DFT results

SnPbSSe in #6, -1.5% [010] uniaxial strain
functional: GW (G0W0@PBEsol)
theoretical direct gap E_g,dir: 1.018 eV

filled skutterudite LaRu4As12 in #204
functional: PET-OMAD-S (machine-learned potential)
enthalpy of formation: -0.5 eV per atom

SiC (silicon carbide) in #166, -0.8% [11-20] uniaxial strain
functional: MEAM (force field)
min. optical phonon freq. at Γ (imag. as negative): 330.2 cm^-1

SiGe in #119
functional: LDA (VWN)
DOS within ~0.2 eV of E_F: 0.381 states/eV per atom
average Fermi velocity: 13.16 10⁵ m/s

Ge5Si9 in #160, -0.5% biaxial strain parallel to (10-10)
functional: Tersoff (force field)
E_strain: 0.595 meV per atom
average in-plane stress (σ_xx + σ_yy)/2 (tensile > 0): -0.932 GPa

Ti2VCu3 in #156, external pressure of 6 GPa
functional: DFT (PBE)
DOS within ~0.2 eV of E_F: 0.823 states/eV per atom

Y2Mn2O7 in #227, spin-unpolarized
functional: PBEsol+U
remark: doubtful: it includes the strain energy of another functional's geometry
total energy relative to the ferromagnetically initialized calculation: 2974 meV per Mn atom

SnC4 in #160
functional: DFT-LDA
DOS within ~0.2 eV of E_F: 0.293 states/eV per atom

Tl2SeBr6 in #225
functional: r2SCAN meta-GGA
theoretical E_gap: 1.9 eV

IrPtNi2Si4 in #6
functional: TPSS
DOS within ~0.2 eV of E_F: 0.236 states/eV per atom

Sc2YN3 in #164
functional: PET-OMat-S (machine-learned potential)
remark: without LO-TO splitting
top zone-centre optical mode: 609 cm^-1

TiTaAl4 in F222
functional: r2SCAN meta-GGA
DOS within ~0.2 eV of E_F: 0.803 states/eV per atom
DOS spin polarization near E_F: 17.77 %
largest single-site spin moment (m_max): 0.798 Bohr magnetons

Ge2Al2S5 in #164
functional: DFT-LDA
elastic modulus C44: 15.92 GPa
ν_VRH: 0.311

B2 AuMg in Pm-3m
functional: r2SCAN meta-GGA
bulk modulus B: 92 GPa

WTi3O8 in #10, external pressure of 7.5 GPa
functional: LDA (VWN)
theoretical E_gap: 0.0 eV

YScInN3 in P-3m1, P-3m1 order with 0% unlike pairs
functional: optB88-vdW
remark: doubtful: it includes the strain energy of another functional's geometry
relative energy E_rel (reference: P3m1 ordering): -6.853 meV per atom

GeSb2STe3 in R3m
functional: rev-vdW-DF2
average volume per atom: 29 A^3/atom

tetragonal spinel lithium zinc niobate in #95
functional: PBE0
theoretical E_gap: 6.4 eV

Hf3W3Ga2 in #155, (0001)-plane biaxial strain: +1.5%, cell clamped out of plane
functional: DFT (PBE)
average nearest-neighbor distance ⟨d_NN⟩: 2.705 angstrom
shortest center-to-vertex distance in the Ga coordination polyhedron: 2.884 angstrom
d_max from Ga to its first coordination shell: 3.057 angstrom

TaMnH in #38
functional: DFT (PBEsol)
average volume per atom: 10 A^3/atom

SrNbO3 in P4/mbm
functional: DFT-LDA
DOS within ~0.4 eV of E_F: 0.239 states/eV per atom

Li6O2ClI in #123
functional: GW (G0W0@PBE)
theoretical E_gap: 6.1 eV

Ba3LaBi2 in #71
functional: DFT (PBEsol)
DOS within ~0.2 eV of E_F: 1.050 states/eV per atom
Hill-averaged shear modulus G_H: 15.04 GPa
E_Hill: 38.23 GPa

PtMnSb in #119
functional: DFT (PBEsol)
remark: not the ground state
volumetric mass density: 10.57 g/cm^3
average nearest-neighbor distance ⟨d_NN⟩: 2.667 angstrom
unit-cell edge length a: 4.384 angstrom
c-axis lattice parameter: 6.079 angstrom
⟨d⟩ from the Pt site to its 8 NNs: 2.667 angstrom
observed: PtMnSb (C1b, F-43m): density = 10.38 g/cm³ (slowly cooled from 850 C, ordered)